Computed values

* L21 NbCo₂Al, neutral Nb_Co defect, 32-atom host supercell: DFT-HSE06 (remark: doubtful) spin polarization near the Fermi level 37.09 %
* monoclinic CaMnF₆ (C2/m), (100) facet, 3.9 Å thick film: DFT-r2SCAN ionization energy 8.44 eV
* tetragonal In₄Ga₃N₇ (I4̄m2), As_N defect (site 1 of 4), 14.3% As substitution: DFT-r2SCAN cell length a 3.475 Å, cell parameter along the c axis 35.03 Å, average bond length at the dopant site (4 nearest neighbors) 2.478 Å, relative change in mean atomic volume 10.50 %
* monoclinic SrCuMnSe₃ (P2₁/m), (010) facet, 3.9 Å thick film: DFT-PBEsol near-Fermi-level density of states (DOS, window half-width ≈ 0.2 eV) 0.386 states/eV per atom, spin polarization near the Fermi level 100 %, maximum spin magnetic moment on a single atom 3.535 μ_B